Simulation summary

Crystal, Space group, System, Method, Remark, Result
Pb3Cd2Te5, R-3m, -, r²SCAN, doubtful: the gap is so narrow that the bands may be inverted, effective mass of electrons 0.15 m_0
Ac2SiI2, P-3m1, at the lattice parameters of Ac2SiBr2, SevenNet-0+D3(BJ) (machine-learned potential), -, elastic tensor component C11 73.63 GPa; elastic tensor component C12 65.92 GPa; elastic tensor component C13 75.81 GPa; elastic tensor component C33 81.84 GPa; elastic tensor component C44 46.53 GPa
MgAg2SiSSe3, Cm, -, GGA-PBEsol, -, volume 23.6 Å3/atom
Hg4Mg3Se2Te5, R3m, -, SOGGA, -, volume 31.8 Å3/atom
ZrIrNiSn, R3m, -2.4% uniaxial strain along [11-20], GGA-PBEsol, -, volume 16.3 Å3/atom
PtCd4, Ccce, -, MS-B86bl, doubtful, DOS within ~0.2 eV of EF 0.410 states/eV per atom
Ba4Sn2Sb5, P2/m, on the lattice of Ba4Sn2Bi5, HISS, -, theoretical Eg 0.00 eV
Pt6GeSi2, Fmmm, -, r²SCAN, -, longest center-to-vertex distance in the Si coordination polyhedron 2.486 angstrom
La2Au6Al, P-3m1, -, MACE-MPA-0 (machine-learned potential), -, formation energy from the elements -0.70 eV/atom
Co5Ir, P4/mmm, -1.5% (001) biaxial strain, MACE-MPA-0 (machine-learned potential), -, volume 11.5 Å3/atom
ordered HgBe2S1.5Se1.5, P3m1, -, HSE, -, theoretical lowest direct bandgap 2.026 eV; harmonic mean of the directional hole effective masses 0.695 m_0
CoCuAl, P3m1, -, EAM (force field), without LO-TO splitting, highest-frequency Γ mode without LO–TO splitting 305 cm⁻¹
MoCo3Si5, I-4m2, -, PET-OMat-S (machine-learned potential), -, lowest zone-center optical phonon frequency (negative if imaginary) 127.7 cm⁻¹
Ta2TiVO8, Cmmm, -, r²SCAN, -, density 7.280 g/cm^3; average distance from each atom to its closest neighbor 1.985 angstrom; lattice parameter a 6.573 angstrom; lattice constant b 6.698 angstrom; unit cell dimension c 6.099 angstrom; average Ta-site bond length (6 nearest neighbors) 1.993 angstrom
Co2Pt, P-3m1, -, r²SCAN+SOC, -, magnetization M 1.33 μB per atom
C7H9N, C2/c, at 3 GPa, SCC-DFTB+LJ (tight binding), -, theoretical lowest direct bandgap 4.298 eV
ordered RhAsTe0.75Se0.25, R3, -, LAK, -, theoretical lowest direct bandgap 1.294 eV
AgIn2H7, R-3m, -, vdW-DF-cx, -, formation energy from the elements 0.46 eV/atom
Fe7InN2, Fm-3m, -, PET-OMat-S (machine-learned potential), -, Hill-averaged shear modulus GH 59.01 GPa; Young's modulus E in the Hill approximation 159.4 GPa; elastic tensor component C11 281.9 GPa; elastic tensor component C12 126.2 GPa; elastic tensor component C44 48.97 GPa; νH 0.351
CoIr2Ge4, C2/m, -, r²SCAN, -, DOS within ~0.2 eV of EF 0.315 states/eV per atom; spin polarization near the Fermi level -12.03 %; maximum local spin moment 0.726 μ_B
MnNi2, P21/m, -, PBEsol+DMFT, -, largest screened d-shell local moment in the paramagnetic phase 3.031 μ_B; max. instantaneous d moment 3.322 μ_B
CdGeTe, P3m1, -, LDA, -, volume 23.9 Å3/atom
SnGe2O6, P-31m, -, HSE, -, theoretical lowest direct bandgap 3.441 eV
FePt2Mn6, C2/m, -, r²SCAN, not the ground state, magnetization M 2.98 μB per atom
ScAgLiAl, F-43m, -, GGA-PBEsol, -, volume 16.5 Å3/atom
ordered Sr0.8Ca0.2O, I4/m, -, WC, -, theoretical Eg 3.28 eV
BiOI, -, "sheet, +1.5% biaxial strain in its plane", rSCAN, -, ionization energy 6.75 eV
L12 Pd3Sn, Pm-3m, "-3% biaxial strain in the (001) plane, other dimensions held", GGA-PBEsol, -, theoretical Eg 0.00 eV
Ni3GeS4, Pc, -, r²SCAN-L, doubtful: it includes the strain energy of another functional's geometry, formation energy from the elements -0.37 eV/atom
Ga2STe2, Imm2, -0.75% (100) biaxial strain, r²SCAN, -, effective mass of electrons 0.30 m_0
Pd2In3Bi, Fmm2, -, r²SCAN, -, DOS within ~0.2 eV of EF 0.364 states/eV per atom; Hill-averaged shear modulus GH 32.24 GPa; Young's modulus E in the Hill approximation 86.02 GPa; νH 0.334; longitudinal sound velocity vl (polycrystalline) 3.605 km/s; isotropic aggregate VS 1.800 km/s
Hf6PdSn, P3, -, PET-OMAD-S (machine-learned potential), -, K0 114 GPa